Simulation summary

1. CoSi2 (space group Fm-3m), randomly placed interstitial H atoms, 2.9 per 100 lattice sites, atoms at rest, averaged over directions: r²SCAN + Kubo-Greenwood on PBEsol geometries (remark: not checked against measurements; the extrapolation to zero broadening is over 20% unsure) ρ0 4.4 uOhm cm, concentration-normalised residual resistivity of the defects 1.5 μΩ cm per % of sites
2. gas-phase reaction MnCp(C2H4)(CO)2 → MnCp(C2H4)(CO) + CO: r²SCAN-D4//PBE0-D3(BJ) (remark: this method missed its lab check) bond dissociation energy at 298 K (as an enthalpy) 186.7 kJ/mol